Calculated properties

A nearest-neighbor Ti_{Hf}–Mg_{Hf} pair in monoclinic HfO₂ was studied in PBE0, where its binding energy Eb (> 0 is attractive) for (Mg_{Hf}–Ti_{Hf})× from Mg_{Hf}× + Ti_{Hf}× equals 0.38 eV, its binding energy Eb (> 0 is attractive) for (Mg_{Hf}–Ti_{Hf})′′ from Mg_{Hf}′′ + Ti_{Hf}× equals 0.26 eV and its binding energy Eb (> 0 is attractive) for (Mg_{Hf}–Ti_{Hf})′′′ from Mg_{Hf}′′ + Ti_{Hf}′ equals -0.36 eV.